Calculated properties

compound	space group	system	theory	remark	Fermi contact hyperfine coupling a_iso of ¹⁷O [MHz]	electron–nuclear dipolar coupling constant T for ¹⁷O (A∥ = A_iso + 2T) [MHz]	¹⁷O nuclear quadrupole coupling e²Qq/h [MHz]	Voronoi atomic spin population ρ [electrons]
monoclinic HfO2	P2_1/c	strontium at the hafnium position adjacent to tungsten at the hafnium position, charge +1, spin 1/2, about C1 symmetry, nucleus: O with 2 Hf at 2.03 to 2.08 Å, 1 O at 2.07 Å and 1 Sr at 2.37 Å, with the most spin	PBEsol on HSE06 geometries	this charge is never the stable one	-38.4	-73.7	-6.72	0.464